Computed values

crystal	space group	case	theory	remark	computed minimum vertical band gap [eV]
Bi3SbTe3	P21/m	-	ωB97X	-	4.196
orthorhombic Cu2CdGeSe2Te2	Fmm2	-0.8% uniaxial strain parallel to [100]	DFT-HSE06	doubtful	0.599